crystal	symmetry	method	remark	energy relative to the composition-weighted average of MgCdTe2 and HgCdTe2 in their I-42d forms [meV/atom]
ordered Mg0.25Hg0.25Cd0.5Te	I-4	PBE	doubtful: it includes the strain energy of another functional's geometry	3.256